Calculated properties

LaO (space group Fm-3m) | PBEsol | V/N: 16 Å3/atom
PtIr2Cu (space group P4/mmm, no. 123) | PET-OMat-S (machine-learned potential) (remark: without LO-TO splitting) | highest-frequency Γ mode without LO–TO splitting: 228 cm^-1
LaRu2Ga2 (space group I4/mmm, no. 139) | PET-OMAD-S (machine-learned potential) (remark: doubtful: it relaxed to a cell whose proportions differ from the given one's by over 8%; without LO-TO splitting) | highest-frequency Γ mode without LO–TO splitting: 255 cm^-1
HgN2 (space group C2/m, no. 12) | PBEsol | hole effective mass mh* harmonically averaged over directions: 0.444 m0